Simulation summary

At the DFT (r2SCAN) level, tetragonal SrCuAs (I4₁md) shows a ΔE(VB1–VB2) of 0.46 eV.
According to r2SCAN+rVV10, triclinic C₂₄H₃₆N₂NiO₈ (P1) has a C 2p orbital occupancy per atom of 2.8, a carbon 2p band centre (filled states only, valence band top at zero) of -5.37 eV, an O 2p orbital occupancy per atom of 4.8 and an oxygen 2p band centre (filled states only, valence band top at zero) of -4.46 eV.
At the DFT (r2SCAN) level, orthorhombic La₂PdSn (Amm2) shows an ε′(633 nm) of -0.23 and an optical dielectric constant (imaginary part, 633 nm) of 17.
At the DFT (r2SCAN) level, tetragonal TaVFe₂ (P4/mmm) shows a DOS at the Fermi level of 0.81 per eV per atom.
According to r2SCAN+U+rVV10 shifted to the HSE06 gap, monoclinic RbCaTiCl₆ (C2/c) has a long-wavelength index of refraction of 1.66, an ε_inf of 2.77, a refractive index at 589 nm of 1.69, a long-wavelength birefringence of 0.024, a double refraction for 589 nm light of 0.028 and an Abbe number of 30.
According to DFT (r2SCAN), LiRhPdIn (F-43m) has an absorption cross section per unit volume of a small sphere in water from 400 to 700 nm of 20 μm²/μm³ and an absorption cross section per unit volume of a small sphere in water from 700 to 1350 nm of 5.5 μm²/μm³.
At the DFT (r2SCAN) level, monoclinic CsO₃ (P2₁/c) shows a mean Cs Bader volume of 36.1 Å³ and a mean O Bader volume of 15.1 Å³.
According to r2SCAN+rVV10, monoclinic C₆H₄N₂O₇U (C2) has an electron effective mass me* along the b direction of 37 mₑ.
According to r2SCAN+rVV10, K2CeMgS4 (P2/m) has a sulfur 3p band centre (filled states only, valence band top at zero) of -1.23 eV.
At the DFT (r2SCAN) level, tetragonal CsRb₂PdF₅ (P4/mbm) shows a m*_DOS (electrons) of 32 mₑ, a 300 K effective density of conduction-band states NC of 4.6e+21 cm⁻³, an energy separation between the two lowest conduction bands of 0.00 eV, a hole density-of-states effective mass of 41 mₑ, a valence-band effective DOS at room temperature of 6.7e+21 cm⁻³ and a ΔE(VB1–VB2) of 0.00 eV.
According to DFT (r2SCAN), orthorhombic Ca₂NiSi₃ (Fmmm) has a DOS at the Fermi level of 0.37 per eV per atom.
According to DFT (r2SCAN), MoCoB (Pnma) has an elastic tensor component C44 of 232 GPa, an elastic tensor component C55 of 196 GPa and an elastic tensor component C66 of 231 GPa.
According to DFT (r2SCAN), hexagonal Nb₂BSb (P6₃/mmc) has an ωp of 3.46 eV, a root-mean-square Fermi velocity of 4.93 ×10⁵ m/s, a ρ·λ of 21.0 ×10⁻¹⁶ Ω m², a minimum plasma frequency of 2.73 eV, a largest intraband plasma frequency of 4.60 eV and a ρλ product along the best axis of 12.8 ×10⁻¹⁶ Ω m².
According to hybrid DFT (HSE06), tetragonal CaVSi₄O₁₀ (P4/ncc) has a max. abs. magnetic moment per V atom (within atomic spheres) of 2.10 μB.
At the r2SCAN+rVV10 level, trigonal ordered SnI₁.₅Br₀.₅ (P3̄m1) shows a mean net atomic charge of Sn from Bader analysis of 1.02 e, a mean net atomic charge of I from Bader analysis of -0.47 e and a mean net atomic charge of Br from Bader analysis of -0.61 e.
At the DFT (r2SCAN) level, cubic PtGaAl (F4̄3m) shows a mean net atomic charge of Pt from Bader analysis of -2.58 e, a mean net atomic charge of Ga from Bader analysis of 0.58 e and a mean net atomic charge of Al from Bader analysis of 2.00 e.